Simulation summary

We ran HSE06 on r²SCAN geometries on an O atom (bonded to 1 In, 2 Ga and 1 Zn; 2.57 Å from the defect) at an O vacancy holding one H (charge +1; as H on metal; the missing O was bonded to 3 In and 1 Zn; nearest metals In at 2.1 Å, In at 2.1 Å, In at 2.5 Å, Zn at 2.7 Å and Ga at 3.1 Å) in amorphous InGaZnO4 (cooled at 3 K/ps) (remark: such values missed their lab check; a learned potential made the glass) and found that its oxygen-17 quadrupolar coupling C_Q is 1.97 MHz. When the reaction O-H* + Ru(chd)(CO)3 → O-Ru(CO)3(chd·H)* (Ru(chd)(CO)3 = tricarbonyl(1,3-cyclohexadiene)ruthenium) at a full inhibitor layer of butylphosphonic acid (bound by BuPO3H2 + OH* → PC4H10O3* + H2O; 0.7 per nm²) on methylated amorphous SiO2 (a model of SiOCH), with 2.8 Si-CH3 and 1.4 OH per nm² (1.45 nm² cell) is calculated with HSE06-D3(BJ)//r²SCAN+rVV10 (remark: not checked against measurements; a higher saddle may lie on the way; an unconfirmed saddle; one patch of a glass that a learned potential made; the slab may have a lower form), the transition-state level, with the zero of energy at the separated reactants is 2.55 eV, the activation barrier from the adsorbed state is 3.30 eV and the ΔE_TS, inhibited minus uninhibited surface, each at its best site is 1.96 eV.